| formula | symmetry | system | theory | remark | result |
|---|---|---|---|---|---|
| CsCl-type CuPd | - | single-crystalline, specularity parameter p = 0, average over crystal orientations | r²SCAN with spin–orbit coupling + a Boltzmann size-effect model | not checked against measurements; its bulk resistivity comes from a calculation that missed its lab check | ρ(295 K) of a square wire, w = h = 5 nm 24.5 μΩ·cm; ρ(295 K) of a square wire, w = h = 10 nm 14.4 μΩ·cm; ρ(295 K) of a square wire, w = h = 20 nm 9.19 μΩ·cm; ρ(295 K) of a square wire, w = h = 50 nm 5.94 μΩ·cm |
| Al$_{3}$Ni$_{2}$ | P$\bar{3}$m1 | carbon trapped by the aluminum vacancy, the lowest of the inequivalent Al sites, C next to 4 Ni and 1 Al, including the vacancy's formation, C taken from diamond, removed Al referred to the pure element | DFT (r2SCAN) | not checked against measurements | solution energy without ZPE correction 4.50 eV |
| CdTe | F-43m | slip by 1/2[1-10] on (111), in the shuffle set, with 10×10²⁰ free electrons per cm³ | LDA on r²SCAN geometries | not checked against measurements | unstable stacking energy, atoms relaxed only perpendicular to the fault plane 339 mJ/m² |
| In-Ga-Zn oxide (amorphous, 2:2:1 metal atomic ratio) | - | Ga atom (neighbours O at 1.85, 1.88, 1.91 and 2.01 Å; H at 1.63 Å; nearest metal In at 2.98 Å; 1.63 Å from the defect) at interstitial H (charge -1; as H on metal; nearest metals Ga at 1.6 Å, In at 1.9 Å, Ga at 2.7 Å, Zn at 3.1 Å and Ga at 3.2 Å) | LAK ΔSCF on r²SCAN geometries | not checked against measurements; a learned potential made the glass; usually not the lowest form at this charge; without the cell's charged background, about 0.2 eV higher per unit of positive charge | Ga 2p BE shift vs. mean Ga BE of the defect-free film -0.43 eV |
| amorphous SiO$_{2}$ bearing 4.1 OH per nm², with adsorbed SiF$_{2}$ | - | associative (non-dissociative) adsorption at 0.69 nm⁻² | r²SCAN+rVV10 | one small patch, and a learned potential made the glass; the surface is metastable, as it has a lower form; at best metastable, as a reacted form is lower in r2SCAN+rVV10 | net Bader charge of the adsorbate -0.01 e; vacuum level shift ΔE$_{vac}$ due to adsorption 0.47 eV |
| the reaction CH3N(CH3)CHCH(CH3)O* → CH3N(CH2)CHCH(CH3)O* + H* on Si-terminated NiSi2(111) | - | - | harmonic transition-state theory on RPBE//rev-vdW-DF2 | no saddle was found on the path | log10 of the forward rate coefficient in s⁻¹ at 200 °C 4.4; log10 of the forward rate coefficient in s⁻¹ at 300 °C 6.0; log10 of the forward rate coefficient in s⁻¹ at 400 °C 7.1; log10 of the reverse rate coefficient in s⁻¹ per surface site at 300 °C, for unit coverages of the reacting species 4.8 |
| low-density non-crystalline InGaZnO$_{4}$ (mass density 4.75 g/cm³) | - | In atom (bonded to 5 O; 2.95 Å from the defect) at interstitial H (charge +1; as a hydroxyl; nearest metals Ga at 2.5 Å, In at 2.8 Å, In at 2.9 Å, In at 3.0 Å and In at 3.0 Å) | HSE06 on r²SCAN geometries | such values missed their lab check, which had only other elements; a learned potential made the glass; includes a lasting rearrangement of the glass | ¹¹⁵In nuclear quadrupole coupling constant (C_Q) 84 MHz |
| gas-phase reaction SiMe3(dmae) → SiMe3 + dmae | - | dmae: 2-dimethylaminoethoxo | CCSD(T)//PBE0-D3(BJ) | not checked against measurements | BDE_298 497.9 kJ/mol |
| gaseous SiCpF | - | name: (cyclopentadienyl)fluorosilicon | binary-encounter-Bethe (BEB) theory on Hartree-Fock orbitals with an ωB97M-V threshold | not checked against measurements | maximum total ionisation cross section by electron impact 14.4 Å²; electron energy at which the ionization cross section peaks 74 eV |
| layered-hexagonal Al$_{0.75}$Sc$_{0.25}$N (constrained flat) with O at a 12.5% anion-site fraction and cation vacancies at a 4.17% cation-site fraction for charge balance | - | 0 GPa, Al$_{34}$Sc$_{12}$N$_{42}$O$_{6}$ quasirandom supercell, single configuration | r²SCAN+rVV10 | not checked against measurements | E − E$_{wz}$ 113.0 meV per formula unit |
| the gas-phase ligand exchange ScCl3 + Si2H6 → ScHCl2 + SiH3SiH2Cl | - | - | ωB97X-D3(BJ) | - | length of the new scandium–hydrogen bond in the first reaction product 1.79 Å; Sc-H Mayer BO (bond formed, product 1) 0.96; q$_{Hirshfeld}$(Sc) in product 1 0.71 e; Si-Cl bond length in the second product (bond formed by the reaction) 2.06 Å; Si–Cl Mayer bond order in the second product (new bond) 1.11; partial atomic charge (Hirshfeld) of the reaction-center Si in product 2 0.25 e |
| clean AlAs(110) | - | reaction In(CH3)3(g) → In(CH3)2* + CH3* (dissociative adsorption; In(CH3)2 goes to the As atom and CH3 to the Al atom) at two bonded surface atoms (bare Al and bare As), 1.36 nm² cell | HSE06-D3(BJ)//r²SCAN+rVV10 | not checked against measurements | energy change on going from the separated reactants to the product -2.32 eV |